## bare Mo(110) versus amorphous Si3N4 with 4.3 NH2 and 4.3 NH per nm², initial uptake of Mo(CO)6 after the inhibitor acetylacetone (enol) (100 Pa; a layer with a one-molecule gap in each cell wherever it stays), 10 Pa precursor partial pressure
transition-state theory on optB88-vdW//r2SCAN+rVV10 (no better than guessing on published processes) results
remark: r2SCAN+rVV10 missed its lab check on sticking probabilities; first steps on ideal surfaces, not a film's selectivity; one patch of a glass that a learned potential made; the slab has a lower form; this approach missed its lab check on selectivity; uptake on Mo(110) is rough
log10 of the relative uptake rate on Mo(110) versus Si3N4 at 150 °C: 9.2
log10 of the relative uptake rate on Mo(110) versus Si3N4 at 250 °C: 7.6
log10 of the relative uptake rate on Mo(110) versus Si3N4 at 350 °C: 6.0

## diamond cubic silicon, interstitial vanadium atom, charge +1, spin 2, about D2d symmetry, nucleus: V with 10 Si at 2.47 to 2.75 Å, part of the defect and with the most spin
HSE06 results
remark: transition-metal guests' couplings missed their lab check; the ground state is unsure; the orbital term is left out, and may be large
smallest-magnitude principal value of the ⁵¹V hyperfine tensor: -43.8 MHz
second-strongest principal component of the vanadium-51 hyperfine coupling: -43.8 MHz
principal ⁵¹V hyperfine coupling constant of largest magnitude: -82.6 MHz
core-electron contribution to the ⁵¹V Fermi contact coupling: -165 MHz